Simulation summary

DFT-PBE predicts that RbAg3O2 (space group P-3m1) has a harmonic mean of the directional hole effective masses of 0.756 mₑ.
DFT-PBEsol gives Sc4In3N7 (space group Cm) a harmonic mean of the directional hole effective masses of 0.477 mₑ.
GLLB-SC gives K2S3 (space group Cmc21) a harmonic mean of the directional hole effective masses of 2.844 mₑ.
DFT-PBE predicts that In3AlN4 (space group Pm) (remark: doubtful: the gap is so narrow that the bands may be inverted) has a harmonic mean of the directional hole effective masses of 0.138 mₑ.
DFT (LDA) predicts that La2GaInO6 (space group P4/mmm) (remark: doubtful) has a harmonic mean of the directional hole effective masses of 0.601 mₑ.
DFT (LDA) predicts that Na4ZrCO6 (space group C2) (+1.5% biaxial strain parallel to (010)) (remark: doubtful) has a harmonic mean of the directional hole effective masses of 4.306 mₑ.
r²SCAN+D3(BJ) gives trigonal selenium (+2.4% biaxial strain parallel to (0001)) a harmonic mean of the directional hole effective masses of 0.412 mₑ, a strain energy of 0.558 meV per atom and a mean in-plane stress σ∥ (positive = tensile) of 0.461 GPa. When unstrained Se (trigonal, P3121) is measured, the hole mass is 1.4 m_e (density-of-states).
DFT-PBE gives Nowotny–Juza lithium zinc phosphide (+2% (001) biaxial strain, out-of-plane dimension fixed) a harmonic mean of the directional hole effective masses of 0.207 mₑ.